Simulation summary

full-Heusler LiRh2Si
functional: DFT-r2SCAN
N_4d(EF) of Rh in states/(eV·Rh atom): 0.31
N_3p(EF) of Si in states/(eV·Si atom): 0.15

Zr5ZnSi3 (space group P63/mcm)
functional: DFT-r2SCAN
Zr 4d orbital occupancy per atom: 3.3
occupied Zr 4d band center relative to the Fermi level: -1.88 eV
Zn 3d orbital occupancy per atom: 9.9
occupied Zn 3d band center relative to the Fermi level: -7.61 eV
Si 3p orbital occupancy per atom: 3.0
occupied Si 3p band center relative to the Fermi level: -2.65 eV